Calculated properties

At the r2SCAN level, orthorhombic Mg2TiVIr2Zn2 [Pmn2_1, #31] (superlattice period 2 + 2) shows a ρ of 9.363 g/cc, an avg. NN distance rNN of 2.636 Å, a unit-cell parameter a of 4.363 Å, a b-axis lattice constant of 8.735 Å, a c-axis length of 6.166 Å and an average distance d_avg from Ti to the 8 nearest atoms of 2.703 Å.
At the r2SCAN level, orthorhombic Zr8Rh2CuAg [Pmmm, #47] (superlattice period 1 + 1) shows a ρ of 7.759 g/cc, an avg. NN distance rNN of 2.880 Å, a unit-cell parameter a of 4.661 Å, a b-axis lattice constant of 4.671 Å, a c-axis length of 10.88 Å and an average distance d_avg from Cu to the 8 nearest atoms of 2.855 Å.
According to rev-vdW-DF2, NbVTe4 [P-3m1] (1 + 1 superlattice) has a ρ of 7.066 g/cc, an avg. NN distance rNN of 2.752 Å, a unit-cell parameter a of 3.655 Å, a c-axis length of 13.29 Å, an average distance d_avg from Nb to the 6 nearest atoms of 2.802 Å and an average distance d_avg from V to the 6 nearest atoms of 2.701 Å.
According to r2SCAN, Hf2V4AsP [C2/m] (2 + 2 superlattice) has a ρ of 9.035 g/cc, an avg. NN distance rNN of 2.484 Å, a unit-cell parameter a of 9.615 Å, a b-axis lattice constant of 3.378 Å, a c-axis length of 15.09 Å and a lattice parameter β (conventional cell) of 90.04 degrees.
According to rev-vdW-DF2, HfTiI5Br [Amm2] (2 + 2 superlattice) has a ρ of 5.581 g/cc, an avg. NN distance rNN of 2.759 Å, a unit-cell parameter a of 12.67 Å, a b-axis lattice constant of 12.50 Å, a c-axis length of 7.069 Å and an average distance d_avg from Ti to the 7 nearest atoms of 2.814 Å.
At the PBEsol level, tetragonal MoPd3 [I4/mmm, #139] shows a ρ of 11.89 g/cc, an avg. NN distance rNN of 2.705 Å, a unit-cell parameter a of 3.826 Å, a c-axis length of 7.925 Å and an average distance d_avg from Pd to the 12 nearest atoms of 2.738 Å.
At the r2SCAN level, omega-Ta shows a ρ of 16.29 g/cc, an avg. NN distance rNN of 2.713 Å, a unit-cell parameter a of 4.853 Å, a c-axis length of 2.713 Å and an average distance d_avg from Ta to the 11 nearest atoms of 2.984 Å. As measured, Ta (cubic, Im-3m) has a density of 16.6 g/cm³.
At the r2SCAN level, hexagonal Ba2Sr2Pt2AuZn [P-6m2, #187] (superlattice period 2 + 2) shows a ρ of 6.204 g/cc, an avg. NN distance rNN of 2.980 Å, a unit-cell parameter a of 4.602 Å, a c-axis length of 16.09 Å, an average distance d_avg from Ba to the 6 nearest atoms of 3.341 Å and an average distance d_avg from Sr to the 6 nearest atoms of 3.266 Å.
At the r2SCAN level, TiSnO4 [P2/c] (1 + 1 superlattice) shows a ρ of 5.760 g/cc, an avg. NN distance rNN of 1.949 Å, a unit-cell parameter a of 4.646 Å, a b-axis lattice constant of 5.638 Å, a c-axis length of 5.076 Å and a lattice parameter β (conventional cell) of 90.95 degrees.
At the r2SCAN level, tetragonal TaVIr2 [P4/mmm, #123] (superlattice period 4 + 4) shows a ρ of 17.29 g/cc, an avg. NN distance rNN of 2.712 Å, a unit-cell parameter a of 2.815 Å, a c-axis length of 29.88 Å, an average distance d_avg from V to the 12 nearest atoms of 2.710 Å and an average distance d_avg from Ta to the 12 nearest atoms of 2.807 Å.
According to HSE06, triclinic Ba2La2Cu2Se3S3 [P-1, #2] (superlattice period 2 + 2) has a ρ of 5.033 g/cc, an avg. NN distance rNN of 2.716 Å, a unit-cell parameter a of 8.404 Å, a b-axis lattice constant of 8.944 Å, a c-axis length of 9.105 Å and a mean nearest-neighbor distance dNN(S) of 2.553 Å.
At the r2SCAN level, ScCu2Ga3 [P6/mmm] shows a ρ of 6.876 g/cc, an avg. NN distance rNN of 2.573 Å, a unit-cell parameter a of 5.156 Å, a c-axis length of 3.999 Å and an average distance d_avg from Ga to the 8 nearest atoms of 2.535 Å.
According to r2SCAN, TaTi [P-6m2] (3 + 3 superlattice) has a ρ of 10.61 g/cc, an avg. NN distance rNN of 2.895 Å, a unit-cell parameter a of 2.912 Å, a c-axis length of 14.63 Å, an average distance d_avg from Ti to the 12 nearest atoms of 2.909 Å and an average distance d_avg from Ta to the 12 nearest atoms of 2.965 Å.
At the r2SCAN level, rhombohedral SrCaO2 [R-3m, #166] (superlattice period 1 + 1) shows a ρ of 4.264 g/cc, an avg. NN distance rNN of 2.473 Å, a unit-cell parameter a of 3.526 Å, a c-axis length of 17.33 Å, an average distance d_avg from Sr to the 6 nearest atoms of 2.545 Å and an average distance d_avg from Ca to the 6 nearest atoms of 2.449 Å.
At the r2SCAN level, orthorhombic VPdPt [Pmmm, #47] (superlattice period 1 + 1) shows a ρ of 13.70 g/cc, an avg. NN distance rNN of 2.679 Å, a unit-cell parameter a of 2.719 Å, a b-axis lattice constant of 3.784 Å, a c-axis length of 8.307 Å and an average distance d_avg from Pt to the 12 nearest atoms of 2.729 Å.
At the PBEsol level, orthorhombic CoNiPdInSb [Pmc2_1, #26] (superlattice period 2 + 2) shows a ρ of 9.509 g/cc, an avg. NN distance rNN of 2.516 Å, a unit-cell parameter a of 5.301 Å, a b-axis lattice constant of 8.374 Å, a c-axis length of 7.248 Å and an average distance d_avg from Ni to the 11 nearest atoms of 2.697 Å.